DFT results

| Crystal | Symmetry | System | Method | Remark | γ_surf [J/m²] |
|---|---|---|---|---|---|
| LiO | Pnma | (001) surface, 12.3 Å film | PBEsol | - | 0.96 |
| Mn | Pm-3n | (111) surface, 4.1 Å film | r2SCAN | doubtful | 0.96 |
| AlCo2Ti2(100) | #127 | 13.5 Å thick layer | LDA | doubtful: it includes the strain energy of another functional's geometry | 2.47 |
| Al2MnCr(110) | #99 | 6.1 Å thick layer | vdW-DF2 | doubtful: it includes the strain energy of another functional's geometry | 1.32 |